DFT results

Compound	Case	Method	Remark	Result
In_i near the a-Al₂O₃/a-InGaZn₄O₇ interface	depth 1.6 Å in amorphous InGaZn₄O₇ measured from interface 2, bonds to 5 O in the +3 charge state and to 4 O and 1 Zn in the +1 state	HSE06	one site in one model; one charge is only metastable; the glass itself may hold the carrier; includes a wider rearrangement of the stack; the defect moves or rebonds away from this site; not converged with the cell's size; its depth differs with its charge; this method missed its lab check	+3/+2 trap level above the valence band edge of amorphous InGaZn₄O₇ 2.87 eV; trap level (+3/+2) below EC of a-InGaZn₄O₇ -0.40 eV; +3/+2 trap level above the valence band edge of amorphous Al₂O₃ 3.02 eV; trap level (+3/+2) below EC of a-Al₂O₃ 2.42 eV; +3/+1 trap level above the valence band edge of amorphous InGaZn₄O₇ 2.55 eV; trap level (+3/+1) below EC of a-InGaZn₄O₇ -0.07 eV
Ga_Hf near the a-HfO₂/a-InGaZn₄O₇ interface	at a depth of 3.8 Å in amorphous HfO₂ from interface 1, 7-fold coordinated by O	TASK	one site in one model; a metastable level in HSE06; includes a wider rearrangement of the stack; involves a charge at which the stack's own anions bond to each other; not converged with the cell's size; its depth differs with its charge; the same calculation in HSE06 missed its lab check	+1/0 trap level above the valence band edge of amorphous InGaZn₄O₇ 0.90 eV